Simulation summary

crystal & symmetry & case & method & calculated VBM–CBM gap [eV] \\
\hline
tetragonal GaZnRu2 & No. 139 & - & HSE & 0.00 \\
orthorhombic Ba5SSe4 & No. 71 & - & HSE & 2.88 \\
monoclinic GaBr2I & No. 12 & - & HSE06+D3(BJ) & 3.78 \\
tetragonal FeMnNbSc & No. 131 & +3% biaxial strain parallel to (001) & r²SCAN & 0.00 \\